With DFT (r2SCAN), we obtain for In2Ga5N5Sb2 (R3m, rhombohedral) a volume of 17 Å³ per atom.

Calculations on PuRu3B2 (P6/mmm) with hybrid DFT (HSE06) yield a volume of 13 Å³ per atom.

Calculations on Co4AgRu5 (P4/mmm) (on the lattice of Co4AgAl5) with PET-OMat-S (machine-learned potential) yield an elastic constant C11 of 237.5 GPa, an elastic constant C12 of 214.1 GPa, an elastic constant C13 of 259.1 GPa, an elastic constant C33 of 213.0 GPa and an elastic constant C44 of 167.8 GPa.

Calculations on Li2RuO3 (Immm, orthorhombic) with MACE-MPA-0 (machine-learned potential) yield a bulk modulus of 115 GPa.

Calculations on ordered Ga0.5Al0.5BAs2 (Ima2, orthorhombic) with TPSSh yield a theoretical band gap of 1.1 eV.

With PET-OMat-S (machine-learned potential), we obtain for Ga3NP2 (P3m1, trigonal) a volume of 18 Å³ per atom.

Calculations on SrCu2O2 (I41/amd, tetragonal) (+2% biaxial strain in the (100) plane) with MACE-MPA-0 (machine-learned potential) yield a volume of 15 Å³ per atom.

With HSE06+BSE, we obtain for SrCaO2 (R-3m) (+2% biaxial strain in the (0001) plane) a binding energy of the lowest direct exciton of 0.476 eV, an energy of the lowest bright exciton of 4.678 eV and a refractive index at 589 nm with excitons of 2.032.

With SCAN+rVV10, we obtain for Pd2Si3 (P-4c2, tetragonal) a theoretical band gap of 0.0 eV.

With MEAM (force field), we obtain for Pt7Co (I4/mmm) (remark: not the ground state) a shear modulus (Hill average) of 70.25 GPa, a Young's modulus (Hill average) of 193.9 GPa, a Poisson's ratio (Hill average) of 0.380, a longitudinal speed of sound in a polycrystal of 4.250 km/s, a transverse speed of sound in a polycrystal of 1.869 km/s and an elastic Debye temperature of 256.4 K.

Calculations on CoPtMn2 (I-4m2, tetragonal) with DFT (r2SCAN) yield a theoretical band gap of 0.0 eV.

With MACE-MPA-0 (machine-learned potential), we obtain for RuCo6Ag3 (P3m1) (+2.4% uniaxial strain along [1-100]) an energy relative to the unstrained cell of 4.872 meV/atom and a uniaxial stress, positive in tension of 4.716 GPa.